Computed values

ωB97X-D3(BJ) gives gas-phase abstraction from WO2Cl2 by SiCl3 to form WO2Cl and SiCl4 a q_W (Hirshfeld, product 1) of 0.77 e, a length of the new silicon–chlorine bond in the second reaction product of 2.02 Å, a second-product Mayer bond order for the newly created Si–Cl bond of 1.25 and a charge on the silicon centre in the second product by Hirshfeld partitioning of 0.34 e.